Computed values

Ti$_3$PtSi$_4$ in Pm by GGA-PBE => atomic volume 15.1 Å3/atom